Calculated properties

MgCdZn4O6 (P3) / r²SCAN / lattice parameter a: 5.723 angstrom / unit-cell parameter c: 5.266 angstrom
Hf2TaMoSi2 (Pmc21), Nb incorporated on the Ta sublattice, 1-in-4 replacement / optB88-vdW / density of states within about 0.4 eV of the Fermi energy: 0.315 states/eV per atom